Simulation summary

aq. reaction producing Si(OH)(OOH)(SiH3)2 + SiH4 from H2O2 + Si(OH)(SiH3)3, un-ionized molecules at 1 M in pure water, without explicit solvation by LC-ωPBE-D3(BJ)/SMD//B3LYP-D4 (remark: checked against only a few measurements) → Gibbs energy of reaction at 25 °C -65.6 kJ/mol
the aqueous reaction Br2 + Ga(OH)2(AsH2)(H2O) → AsH2Br + GaBr(OH)2(H2O), undissociated molecules at 1 mol/L in pure water, no explicit solvent by ωB97M-V/SMD//B3LYP-D4 (remark: checked against only a few measurements) → Gibbs energy of reaction at 25 °C -220.2 kJ/mol, electronic energy of reaction -222.1 kJ/mol
aq. reaction producing NH3 + SiF(NH2)(NHSiH3)2 from HF + Si(NH2)2(NHSiH3)2, un-ionized molecules at 1 M in pure water, without explicit solvation by ωB97M-V/SMD//B3LYP-D4 (remark: checked against only a few measurements; the continuum hydrates HF too weakly) → Gibbs energy of reaction at 25 °C -92.9 kJ/mol, electronic energy of reaction -88.1 kJ/mol
the aqueous reaction CH3C(O)OOH + H16OSi10 (SMILES O[SiH]1[SiH]2[SiH2][SiH]3[SiH2][SiH]([SiH2]2)[SiH2][SiH]1[SiH2]3) → CH3COOH + H16O2Si10 (SMILES O[Si]1(O)[SiH]2[SiH2][SiH]3[SiH2][SiH]([SiH2]2)[SiH2][SiH]1[SiH2]3), undissociated molecules at 1 mol/L in pure water, no explicit solvent by ωB97M-V/C-PCM//B3LYP-D4 (remark: checked against only a few measurements) → Gibbs energy of reaction at 25 °C -431.5 kJ/mol
solution-phase reaction H2O2 + Y(OH)2(OYF(OH)(H2O))(H2O) → YF(OH)(OOH)(H2O) + Y(OH)3(H2O) (H2O solvent), un-ionized molecules at 1 M in pure water, without explicit solvation by DLPNO-CCSD(T)/CBS//B3LYP-D4 plus ωB97M-V/SMD solvation (remark: checked against only a few measurements) → Gibbs energy of reaction at 25 °C 21.1 kJ/mol
aq. reaction producing H2O + GeHF(GeH3)2 from HF + GeH(OH)(GeH3)2, un-ionized molecules at 1 M in pure water, without explicit solvation by ωB97M-V/C-PCM//B3LYP-D4 (remark: checked against only a few measurements) → Gibbs energy of reaction at 25 °C -29.6 kJ/mol
aqueous reaction CH3C(O)OOH + H14Si9 (SMILES [SiH2]1[SiH]2[SiH2][SiH]3[SiH2][SiH]1[SiH2][SiH]3[SiH2]2) → CH3COOH + H14OSi9 (SMILES O1[SiH]2[SiH2][SiH]3[SiH2][SiH]1[SiH2][SiH]([SiH2]2)[SiH2]3), un-ionized molecules at 1 M in pure water, without explicit solvation by PBE0-D3(BJ)/SMD//B3LYP-D4 (remark: checked against only a few measurements) → Gibbs energy of reaction at 25 °C -446.7 kJ/mol
aq. reaction producing NH3 + SiF(OH)(NH2)2 from HF + Si(OH)(NH2)3, un-ionized molecules at 1 M in pure water, without explicit solvation by ωB97M-V/C-PCM//B3LYP-D4 (remark: checked against only a few measurements) → Gibbs energy of reaction at 25 °C -95.4 kJ/mol
reaction between CH3COOH and SiF(OH)2(OSiH3) in aqueous solution giving SiF(OH)2(OC(O)(CH3)) and SiH3(OH), un-ionized molecules at 1 M in pure water, without explicit solvation by PBE0-D3(BJ)/SMD//B3LYP-D4 (remark: checked against only a few measurements) → Gibbs energy of reaction at 25 °C 33.0 kJ/mol
aq. reaction producing CH3COOH + Ge(OH)(SiH3)3 from CH3C(O)OOH + GeH(SiH3)3, un-ionized molecules at 1 M in pure water, without explicit solvation by PBE0-D3(BJ)/SMD//B3LYP-D4 (remark: checked against only a few measurements) → Gibbs energy of reaction at 25 °C -336.9 kJ/mol
aq. reaction producing SiF(CH3)3 + SiH3(NH2) from Si(CH3)3(NHSiH3) + HF, un-ionized molecules at 1 M in pure water, without explicit solvation by ωB97M-V/SMD//B3LYP-D4 (remark: checked against only a few measurements; the continuum hydrates HF too weakly) → Gibbs energy of reaction at 25 °C -83.9 kJ/mol, electronic energy of reaction -78.6 kJ/mol
reaction between CH3COOH and Si(CH3)(OSiH3)3 in aqueous solution giving Si(CH3)(OSiH3)2(OC(O)(CH3)) and SiH3(OH), un-ionized molecules at 1 M in pure water, without explicit solvation by ωB97M-V/C-PCM//B3LYP-D4 (remark: checked against only a few measurements) → Gibbs energy of reaction at 25 °C 25.1 kJ/mol